Computed values

r2SCAN gives Sr2Co2Ge2C (C2/m) a plasma frequency of 2.26 eV, a rms Fermi velocity of 2.82 ×10⁵ m/s, a resistivity times mean free path of 29.4 ×10⁻¹⁶ Ω m², a lowest plasma frequency of 1.79 eV, a highest plasma frequency of 2.47 eV and a resistivity times mean free path along best axis of 24.8 ×10⁻¹⁶ Ω m².

r2SCAN predicts that Rh4Y2Zr3 (P21/c, No. 14) has a plasma frequency of 2.03 eV, a rms Fermi velocity of 2.45 ×10⁵ m/s, a resistivity times mean free path of 31.2 ×10⁻¹⁶ Ω m², a lowest plasma frequency of 1.86 eV, a highest plasma frequency of 2.11 eV and a resistivity times mean free path along best axis of 28.9 ×10⁻¹⁶ Ω m².

r2SCAN gives Cr4IrMo (F-43m, No. 216) a plasma frequency of 3.52 eV, a rms Fermi velocity of 2.48 ×10⁵ m/s and a resistivity times mean free path of 11.2 ×10⁻¹⁶ Ω m².

r2SCAN predicts that Ga5Gd3Ni (P-62m, No. 189) has a plasma frequency of 2.51 eV, a rms Fermi velocity of 4.33 ×10⁵ m/s, a resistivity times mean free path of 35.5 ×10⁻¹⁶ Ω m², a lowest plasma frequency of 2.39 eV, a highest plasma frequency of 2.56 eV and a resistivity times mean free path along best axis of 35.2 ×10⁻¹⁶ Ω m².